When MgGeTe$_{2}$ (#166) is calculated with AM05 (remark: doubtful: the gap is so narrow that the bands may be inverted), the electron band mass is 0.19 mₑ.
We ran r2SCAN+D3(BJ) on InGaTe2S (Cm) and found that its electron band mass is 0.17 mₑ.
When AgAuCuSbS$_{4}$ (#16) is calculated with HSE06, the electron band mass is 0.30 mₑ.
When Sb2S2Te (R-3m) is calculated with r2SCAN+D4, the electron band mass is 0.16 mₑ.
When CdSiS$_{3}$ (#148) is calculated with optPBE-vdW, the electron band mass is 0.12 mₑ.
When Sn$_{3}$SbO$_{4}$F$_{3}$ (#146) is calculated with r2SCAN+rVV10 (remark: doubtful), the electron band mass is 1.67 mₑ.
When LiBa$_{2}$AgAs$_{2}$ (#187) is calculated with PBEsol (remark: doubtful), the electron band mass is 0.05 mₑ.
When BeCdGeO$_{4}$ (#82) is calculated with LDA, the electron band mass is 0.31 mₑ.
When ZnCd$_{4}$S$_{2}$Te$_{3}$ (#160) is calculated with r2SCAN, the electron band mass is 0.12 mₑ.
When Hf3TeS2H3Br3 (Cm) is calculated with rVV10 (remark: doubtful), the electron band mass is 0.66 mₑ.
We ran r2SCAN on aluminium orthovanadate (AlVO$_{4}$) (#63) (remark: doubtful) and found that its electron band mass is 2.39 mₑ.
When CaBiS$_{2}$Br (#12) is calculated with TASK, the electron band mass is 0.49 mₑ.
When MgGa2GeN4 (I-42m) is calculated with MGGAC, the electron band mass is 0.22 mₑ.
When Ba2SeH2 (P-3m1) is calculated with r2SCAN+D4, the electron band mass is 0.66 mₑ.
We ran PBEsol on Cs₂K₂OIBr (I4mm) and found that its electron band mass is 0.35 mₑ.
We ran HSE12 on In$_{4}$Al$_{3}$Sb$_{6}$As (#160) and found that its electron band mass is 0.12 mₑ.
When KAgF$_{2}$ (#194) is calculated with r2SCAN+D4, the electron band mass is 0.57 mₑ.
We ran HLE17 on Na$_{2}$SiP$_{2}$ (#72) and found that its electron band mass is 0.77 mₑ.
When MgGeS3 (R-3) is calculated with TASK, the electron band mass is 0.58 mₑ.
We ran HSE06 on Pb$_{2}$Zn$_{2}$STe$_{2}$Se (#6) and found that its electron band mass is 0.27 mₑ.
When Mg$_{4}$ZnO$_{5}$ (#166) is calculated with TASK, the electron band mass is 0.50 mₑ.
When BaMg$_{2}$Bi$_{2}$ (#139) is calculated with MVS, the electron band mass is 0.39 mₑ.
We ran r2SCAN+SOC on Pb$_{2}$CdSSe$_{2}$ (#44) (remark: doubtful) and found that its electron band mass is 0.24 mₑ.
We ran r2SCAN on Sr$_{3}$Ca$_{3}$SnS$_{8}$ (#166) and found that its electron band mass is 0.38 mₑ.
When CaAl2Te4 (I422) is calculated with PBEsol+D3(BJ), the electron band mass is 0.25 mₑ.
We ran LDA on MgHgO$_{2}$ (#166) and found that its electron band mass is 0.42 mₑ.
When LiNa$_{3}$I$_{4}$ (#121) is calculated with r2SCAN+rVV10, the electron band mass is 0.35 mₑ.
We ran r2SCAN on CaGeTe$_{2}$ (#6) (remark: doubtful) and found that its electron band mass is 0.27 mₑ.
We ran PBEsol on La$_{3}$InS$_{6}$ (#146) and found that its electron band mass is 0.97 mₑ.
When KSrIrH$_{6}$ (#216) is calculated with mBEEF, the electron band mass is 0.64 mₑ.
When CdHgZnS$_{3}$ (#8) is calculated with PBEsol, the electron band mass is 0.08 mₑ.
We ran PBEsol on Ca$_{2}$Br$_{7}$Cl (#1) (remark: doubtful: two programs disagree under PBEsol) and found that its electron band mass is 0.61 mₑ.